Calculated properties

At the r2SCAN+U level, Al2 Ga2 O9 Sb2 (space group Pbam) shows a density ρ of 5.30 g/cm3 and a formation energy with respect to competing phases of -2 meV atom⁻¹.
At the revTPSS level, Al1 Ta3 (space group Pm-3n) shows a density ρ of 13.86 g/cm3 and a DOS(EF) of 1.47 per eV per atom.
At the DFT (r2SCAN) level, Ac1 Pt3 (space group Pm-3m) shows a density ρ of 16.97 g/cm3, a formation energy with respect to competing phases of 249 meV atom⁻¹, an atomization energy per atom of 5.89 eV per atom and a DOS(EF) of 0.57 per eV per atom.
According to DFT (r2SCAN), Ca2 Pt3 Si5 (space group Ibam) has a density ρ of 7.79 g/cm3, a formation energy with respect to competing phases of -30 meV atom⁻¹, an atomization energy per atom of 5.33 eV per atom and a DOS(EF) of 0.27 per eV per atom.
At the r2SCAN+rVV10 level, MgAs2 (space group P21/c) shows a density ρ of 3.64 g/cm3, a formation energy with respect to competing phases of 87 meV atom⁻¹ and an atomization energy per atom of 3.02 eV per atom.
At the r2SCAN+rVV10 level, Ag3AsS4 (space group Pmn21) shows a density ρ of 5.02 g/cm3, a formation energy with respect to competing phases of 10 meV atom⁻¹ and an atomization energy per atom of 3.24 eV per atom.
At the DFT (r2SCAN) level, Ti3Si2 (space group P4/mbm) shows a density ρ of 4.38 g/cm3, a formation energy with respect to competing phases of 13 meV atom⁻¹, an atomization energy per atom of 5.47 eV per atom and a DOS(EF) of 0.75 per eV per atom.
According to HSE06+D3, Bi8Te3 (space group R-3m) has a density ρ of 9.60 g/cm3 and a formation energy with respect to competing phases of 3 meV atom⁻¹.
At the DFT (r2SCAN) level, Ga3 Sn1 Sr2 (space group P6/mmm) shows a density ρ of 5.12 g/cm3, a formation energy with respect to competing phases of -7 meV atom⁻¹, an atomization energy per atom of 3.19 eV per atom and a DOS(EF) of 0.24 per eV per atom.
According to r2SCAN+rVV10, In2 O5 P1 (space group P-1) has a density ρ of 5.72 g/cm3, a formation energy with respect to competing phases of -22 meV atom⁻¹ and an atomization energy per atom of 5.04 eV per atom.
According to rev-vdW-DF2, Bi2Te3-type In2Te3 has a density ρ of 6.61 g/cm3, a formation energy with respect to competing phases of 24 meV atom⁻¹ and a DOS(EF) of 0.25 per eV per atom. In the lab, In2Te3 (sphalerite, F-43m) shows a density of 5.8 g/cm³ (high-temperature form).
According to r2SCAN+U, Mn3 O12 Si3 V2 (space group Ia-3d) has a density ρ of 4.34 g/cm3 and a formation energy with respect to competing phases of 14 meV atom⁻¹.
According to DFT (r2SCAN), Al1 B1 S4 Zn1 (space group I-4) has a density ρ of 2.93 g/cm3, a formation energy with respect to competing phases of 28 meV atom⁻¹ and an atomization energy per atom of 4.19 eV per atom.
At the r2SCAN+U level, Cr2 F5 (space group C2/c) shows a density ρ of 3.70 g/cm3 and a formation energy with respect to competing phases of 10 meV atom⁻¹.
According to r2SCAN+rVV10, Au1 Bi1 Tl2 (space group Cmcm) has a density ρ of 11.74 g/cm3, a formation energy with respect to competing phases of 23 meV atom⁻¹, an atomization energy per atom of 2.78 eV per atom and a DOS(EF) of 0.37 per eV per atom.
At the DFT (r2SCAN) level, MoMn3B4 (space group Pm) shows a density ρ of 6.97 g/cm3, a formation energy with respect to competing phases of 24 meV atom⁻¹, an atomization energy per atom of 5.47 eV per atom and a DOS(EF) of 0.24 per eV per atom.